Simulation summary

SnPd3Mg2 (Cmmm) by r2SCAN → volume 16 Å³/atom